| formula | case | theory | remark | transition level above valence band of amorphous InGaZnO4 (+1/0) [eV] |
|---|---|---|---|---|
| N_O-F complex near the a-SiO<sub>2</sub>/a-InGaZnO<sub>4</sub> interface | d<sub>int</sub> = 1.3 Å (in a-InGaZnO<sub>4</sub>, from interface #1) | HISS | one site in one model; one charge is only metastable; the glass itself may hold the carrier; includes a wider rearrangement of the stack; an unsure charge correction; its depth differs with its charge; the same calculation in HSE06 missed its lab check | 3.56 |